* L10 PtNi in P4/mmm: DFT (PBE) (remark: doubtful: the cell and its end members may not have kept one structure) energy of mixing from Pt and Ni in the Fm-3m structure -96.71 meV/atom